Task: estimate the DD-PBE0 on HSE06 geometries result for B at the C position (B_C) in 4H-SiC (4H polytype, charge +1, spin 1, on the quasi-cubic site of C, about Cs symmetry, nucleus: Si with 3 C at 1.88 to 1.89 Å and 1 B at 1.93 Å, 1.93 Å from the atom with the most spin) (remark: the ground state is unsure).
Answer: net spin on the atom (in its Voronoi cell) 0.004 electrons

Q: What does HSE06-D3(BJ)//r²SCAN+rVV10 give for the etch step (*Si)3Si• + BCl3(g) → (*Si)3SiCl + BCl2(g) (the dangling bond taking Cl from BCl3) on Si(111) with one F on each top Si atom (1.15 nm² cell) (remark: this method missed its lab check on barriers; semilocal DFT tends to lower or remove radicals' barriers)?
A: The activation barrier (from the adsorbed state) is 1.18 eV, the transition-state energy (relative to the separated reactants) is 0.83 eV, the reverse barrier (from the adsorbed products) is 0.14 eV and the overall barrier (largest rise from any state to a later one, desorption included) is 1.28 eV.